When Al3 Mn4 Ta1 [P4/mmm] is calculated with r²SCAN, the density of states N(E) averaged over approximately EF ± 0.4 eV is 0.599 states/eV per atom, the DOS spin polarization near EF is -47.02 % and the maximum site-projected spin moment is 3.183 μ_B. We ran r²SCAN on a V_Ge⁰ center in Ge2 Si1 Ti5 [Fmmm] (calculated in a cell of 32 atoms) and found that its density of states N(E) averaged over approximately EF ± 0.4 eV is 1.063 states/eV per atom.